Calculated properties

Q: What does MACE-MPA-0 (machine-learned potential) give for a neutral germanium vacancy (site 2 of 3) in AgGe$_4$La$_2$Pt$_3$ in #115 (30-atom cell, from the pure elements)?
A: The formation enthalpy is 1.5 eV.

Task: estimate the OFR2 result for a neutral tellurium vacancy in SbSr$_4$Te$_3$ in #221 (32-atom cell, from the pure elements).
Answer: formation enthalpy 1.9 eV